Task: estimate the rev-vdW-DF2 result for As substituting for Te (6-fold site) in Te4O9 (space group R-3) (1 in 8) (remark: doubtful).
Answer: substitution energy 1.05 eV

Task: estimate the PET-OMat-S (machine-learned potential) result for the Zr2NbCN2 (11-20) surface (space group P-3m1) (9.6 Å thick film).
Answer: surface formation energy 2.38 J/m²

Task: estimate the AM05 result for ordered Sn0.6Si0.2Ge0.2 (space group Imm2) (remark: doubtful: it includes the strain energy of another functional's geometry).
Answer: formation enthalpy 0.09 eV/atom

Task: estimate the HSE12s result for a thin film exposing the (100) face of BaPtGa3 (ca. 11 Å thick).
Answer: calculated band gap 0.00 eV

Task: estimate the HSE06 hybrid DFT result for substitutional Ge on the As site (GeAs) in ordered ScAs0.25Sb0.75 (space group Cmmm) (1 of 4 replaced).
Answer: density of states N(E) averaged over approximately E_F ± 0.4 eV 0.132 states/eV per atom

Task: estimate the AM05 result for the Mo6Ag (100) surface (space group Fmmm) (7.8 Å thick film).
Answer: vacuum work function 3.53 eV

Q: What does TM give for a neutral As antisite on the In site (AsIn) (site 1 of 2) in In4Ga2P3As3 (space group P-4m2) (vs. pure elements, 24 atoms/cell) (remark: doubtful: it includes the strain energy of another functional's geometry)?
A: The ΔE_f is 1.84 eV.

Q: What does DFT (PBEsol) give for the FeRhNi2 (100) surface (space group I4/mmm) (7.1 Å thick film)?
A: The vacuum work function is 4.79 eV.

Task: estimate the DFT (PBEsol) result for the FrVTe2 (001) surface (space group C2/c) (11.3 Å thick film).
Answer: conduction band minimum below the vacuum level 3.84 eV

Q: What does r2SCAN meta-GGA give for FeCo7Pt8 (space group C2/m)?
A: The density of states N(E) averaged over approximately E_F ± 0.4 eV is 0.774 states/eV per atom, the spin polarization P close to the Fermi level is -59.16 % and the largest atomic spin magnetic moment is 3.281 Bohr magnetons.

Task: estimate the MACE-MPA-0+D3(BJ) (machine-learned potential) result for As substituting for Se (site 3 of 5) in Hf2Sn2S3Se5 (space group P3m1) (1 in 15).
Answer: substitution energy 1.83 eV

Task: estimate the TM result for NiSbO2 (space group C222_1) (remark: doubtful: it includes the strain energy of another functional's geometry).
Answer: formation enthalpy -0.94 eV/atom